{"compound": "Si dangling bond (two Si and one O back bonds) near the interface of Al-doped HfO2/SiO2/Si(001)", "system": "0.5 Å above the lower Si(001)/SiO2 interface, in the Si, interface 4", "method": "TASK", "remark": "one site in one model; the same calculation in HSE06 failed its lab check", "ε(0/-1) − E_VBM, Si [eV]": 0.88}
{"compound": "a regular Si-Si bond with added H near the interface of SiO2 on Si(001) (model 2)", "system": "1.9 Å into the Si from interface 1", "method": "DFT-r2SCAN", "remark": "one site in one model; the passivant doesn't stay bonded at the defect; the defect moves or rebonds away from this site; includes a wider rearrangement of the stack; the same calculation in HSE06 missed its lab check", "ε(+1/0) − E_VBM, Si [eV]": 0.41, "ε(0/-1) − E_VBM, Si [eV]": 0.65}